DFT results

Within HSE06 on r2SCAN geometries, a Ga atom (bonded to 4 O at 1.82 to 1.88 Å) (the higher in coupling of 2 such) in low-density amorphous InGaZnO4 (5.53 g/cm³) (defect-free, melt-quenched sample 1) (remark: such values missed their lab check; a learned potential made the glass) is found to have a ⁷¹Ga quadrupolar coupling constant C_Q of 17.3 MHz.